Calculated properties

| formula | case | theory | remark | result |
|---|---|---|---|---|
| a-In-Ga-O (cation ratio In:Ga = 1:5) | Ga atom (bonded to 5 O at 1.87 to 2.11 Å), defect-free, quenched sample 5 | LAK on r²SCAN geometries | such values missed their lab check; a learned potential made the glass; the sign means little, as η is near 1 | quadrupole interaction constant C_Q of the ⁷¹Ga nucleus 14.1 MHz |
| a-Ga-Zn-O (cation ratio Ga:Zn = 5:1) | Ga atom (bonded to 4 O; 2.83 Å from the defect) at an O vacancy holding one H (charge +1; as H on metal; the missing O was bonded to 2 Ga and 1 Zn; nearest metals Ga at 1.6 Å, Zn at 2.3 Å, Ga at 2.8 Å, Ga at 2.8 Å and Ga at 3.2 Å) | HSE06 on r²SCAN geometries | such values missed their lab check; a learned potential made the glass | quadrupole interaction constant C_Q of the ⁷¹Ga nucleus 14.7 MHz |
| Ga2O3 (amorphous) | Ga atom (bonded to 4 O and 1 H; to 5 O without the defect; 1.92 Å from the defect) at an O vacancy holding one H (charge +1; as H on metal; the missing O was bonded to 3 Ga; nearest metals Ga at 1.9 Å, Ga at 2.0 Å, Ga at 2.4 Å, Ga at 2.8 Å and Ga at 3.6 Å) | LAK on r²SCAN geometries | such values missed their lab check; a learned potential made the glass | quadrupole interaction constant C_Q of the ⁷¹Ga nucleus 22.2 MHz |
| a-In-Ga-O (cation ratio In:Ga = 1:2) | Ga atom (bonded to 4 O; 3.67 Å from the defect) at an O vacancy (charge +2; the missing O was bonded to 1 In and 2 Ga; nearest metals In at 2.1 Å, Ga at 2.2 Å, Ga at 2.4 Å, Ga at 3.0 Å and Ga at 3.7 Å) | LAK on r²SCAN geometries | such values missed their lab check; a learned potential made the glass; includes a lasting rearrangement of the glass | quadrupole interaction constant C_Q of the ⁷¹Ga nucleus -13.1 MHz |
| a-Ga-Zn-O (cation ratio Ga:Zn = 2:1) | Ga atom (with a share of the trapped electrons; neighbours O at 1.87, 1.89 and 1.94 Å; nearest metal Ga at 2.43 Å; 1.31 Å from the defect) at an O vacancy (charge 0; the missing O was bonded to 3 Ga; nearest metals Ga at 1.3 Å, Ga at 1.8 Å, Ga at 2.9 Å, Zn at 3.4 Å and Ga at 3.5 Å) | LAK on r²SCAN geometries | such values missed their lab check; a learned potential made the glass; includes a lasting rearrangement of the glass; the sign means little, as η is near 1 | quadrupole interaction constant C_Q of the ⁷¹Ga nucleus 20.5 MHz; EFG asymmetry parameter η 0.99 |
| amorphous In-Ga-Zn oxide (In:Ga:Zn = 1:4:1) | Ga atom (bonded to 4 O; 3.08 Å from the defect) at an O vacancy holding one H (charge +1; as H on metal; the missing O was bonded to 1 In and 2 Ga; nearest metals Ga at 2.0 Å, In at 2.1 Å, Ga at 2.2 Å, Ga at 3.1 Å and In at 3.6 Å) | DFT (r2SCAN) | such values missed their lab check; a learned potential made the glass | quadrupole interaction constant C_Q of the ⁷¹Ga nucleus 21.6 MHz; EFG asymmetry parameter η 0.22 |
| a-Ga-Zn-O (cation ratio Ga:Zn = 1:1) | Ga atom (bonded to 4 O at 1.84 to 1.89 Å) (the lower in coupling of 2 such), defect-free, quenched sample 4 | r²SCAN with semicore states | such values missed their lab check; a learned potential made the glass | quadrupole interaction constant C_Q of the ⁷¹Ga nucleus -11.4 MHz |
| amorphous In-Ga-Zn oxide (In:Ga:Zn = 2:3:1) | Ga atom (neighbours O at 1.85, 1.87, 2.15 and 2.16 Å; H at 1.58 Å; nearest metal In at 3.29 Å; 1.58 Å from the defect) at an O vacancy holding two H (charge +2; as one H on metal and a hydroxyl; the missing O was bonded to 2 In and 2 Ga; nearest metals Ga at 1.9 Å, Ga at 2.4 Å, In at 2.5 Å, In at 3.0 Å and In at 3.4 Å) | LAK on r²SCAN geometries | such values missed their lab check; a learned potential made the glass; the sign means little, as η is near 1 | quadrupole interaction constant C_Q of the ⁷¹Ga nucleus 28.0 MHz; EFG asymmetry parameter η 0.97 |
| a-InGaZnO (In:Ga:Zn = 3:2:1) | Ga atom (bonded to 5 O; 3.76 Å from the defect) at interstitial H (charge -1; as a hydroxyl; nearest metals Zn at 2.4 Å, Zn at 2.6 Å, Ga at 2.7 Å, In at 2.7 Å and In at 3.0 Å) | DFT (r2SCAN) | such values missed their lab check; a learned potential made the glass; metals trap two of the electrons, and in HSE06 such forms are almost never as stable as charge +1; includes a lasting rearrangement of the glass | quadrupole interaction constant C_Q of the ⁷¹Ga nucleus 9.7 MHz; EFG asymmetry parameter η 0.27 |
| a-InGaZnO (In:Ga:Zn = 1:3:2) | Ga atom (bonded to 4 O; 3.65 Å from the defect) at interstitial H (charge -1; as a hydroxyl; nearest metals Zn at 2.7 Å, Ga at 2.7 Å, Ga at 2.9 Å, In at 2.9 Å and Ga at 3.2 Å) | DFT (r2SCAN) | such values missed their lab check; a learned potential made the glass; metals trap two of the electrons, and in HSE06 such forms are almost never as stable as charge +1 | quadrupole interaction constant C_Q of the ⁷¹Ga nucleus 19.6 MHz; EFG asymmetry parameter η 0.89 |
| a-In-Ga-O (cation ratio In:Ga = 1:1) | Ga atom (bonded to 4 O; 2.39 Å from the defect) at an O vacancy with one H 3.7 Å away (charge -1; as H on metal; the missing O was bonded to 1 In and 2 Ga; the metals nearest to the vacant site are In at 1.5 Å, In at 2.0 Å, In at 2.4 Å, In at 3.3 Å and Ga at 3.3 Å) | HSE06 on r²SCAN geometries | such values missed their lab check; a learned potential made the glass; it may ionize in a larger cell; metals trap two of the electrons, and in HSE06 such forms are almost never as stable as charge +1 | quadrupole interaction constant C_Q of the ⁷¹Ga nucleus -11.9 MHz |
| a-Ga-Zn-O (cation ratio Ga:Zn = 1:2) | Ga atom (neighbours O at 1.87, 1.89 and 1.91 Å; H at 1.52 Å; nearest metal Zn at 2.87 Å; 1.52 Å from the defect) at interstitial H (charge -1; as H on metal; nearest metals Ga at 1.5 Å, Ga at 2.6 Å, Zn at 2.9 Å, Zn at 3.0 Å and Ga at 3.1 Å) | DFT (r2SCAN) | such values missed their lab check; a learned potential made the glass; usually not the lowest form at this charge; includes a lasting rearrangement of the glass | quadrupole interaction constant C_Q of the ⁷¹Ga nucleus -30.6 MHz; EFG asymmetry parameter η 0.67 |
| a-InGaZnO (In:Ga:Zn = 2:1:1) | Ga atom (bonded to 4 O; 1.80 Å from the defect) at an O vacancy (charge +2; the missing O was bonded to 2 Ga and 1 Zn; nearest metals Ga at 1.8 Å, Zn at 1.9 Å, Ga at 2.7 Å, Ga at 2.7 Å and Ga at 3.4 Å) | HSE06 on r²SCAN geometries | such values missed their lab check; a learned potential made the glass | quadrupole interaction constant C_Q of the ⁷¹Ga nucleus 25.0 MHz |
| amorphous In-Ga-Zn oxide (In:Ga:Zn = 1:2:1) | Ga atom (bonded to 4 O at 1.84 to 1.87 Å) (the higher in coupling of 2 such), defect-free, quenched sample 7 | r²SCAN with semicore states | such values missed their lab check; a learned potential made the glass | quadrupole interaction constant C_Q of the ⁷¹Ga nucleus 12.2 MHz |